{"compound": "BaGe2Sb2", "space_group": "C2/m", "method": "PBEsol", "compression modulus [GPa]": 45}
{"compound": "W-Al compound WAl", "space_group": "P4/nmm, No. 129", "method": "r2SCAN", "DOS within ~0.2 eV of EF [states/eV per atom]": 0.412, "average Fermi velocity [10⁵ m/s]": 4.772}
{"compound": "RbUO3", "space_group": "Pm-3m", "system": "Cs substituting for Rb, 1 in 8", "method": "PBEsol", "length of lattice vector a [Å]": 4.316, "average distance from the impurity site to the 12 nearest atoms [Å]": 3.085, "relative change in volume per atom [%]": 0.408}
{"compound": "La-Hf-Co compound LaHfCo10", "space_group": "Pmmm, No. 47", "system": "neutral vacancy on the cobalt sublattice (site 3 of 5), supercell size: 24 atoms, reference: pure elements", "method": "PET-OMat-S (machine-learned potential)", "formation enthalpy [eV]": 1.05}
{"compound": "Zr-Pt-Pd compound ZrPtPd2", "space_group": "P4/mmm, No. 123", "method": "r2SCAN+SOC", "volume [Å3/atom]": 16.1}
{"compound": "Mn-Fe-Co compound MnFeCo2", "space_group": "I-4m2, No. 119", "method": "PBEsol", "remark": "doubtful", "ΔEf [eV/atom]": -0.01}
{"compound": "potassium gold chloride (KAuCl2)", "space_group": "C2/m, No. 12", "system": "(100) slab, film 12.2 angstroms in thickness", "method": "mBEEF", "remark": "doubtful: it includes the strain energy of another functional's geometry", "surface energy γ [J m⁻²]": 0.10}
{"compound": "barium copper oxide (Ba2CuO3)", "space_group": "Immm, No. 71", "method": "r2SCAN", "DOS within ~0.4 eV of EF [states/eV per atom]": 0.125}